Computed values

| compound | space group | case | theory | result |
|---|---|---|---|---|
| PtNiF₆ | R3̄, No. 148 | -0.75% isotropic strain within the (101̄0) plane | B1WC | calculated energy gap 3.7 eV |
| Hg₈S₆TeSe | Pm, No. 6 | - | r²SCAN | volume per atom 28 Å³ per atom |
| CaSr₄Ba | P4/mmm, No. 123 | - | HSE | volume per atom 56 Å³ per atom |
| TiSnS₂Se₂ | P3m1, No. 156 | pressure: 6 GPa | HSE | calculated energy gap 0.4 eV |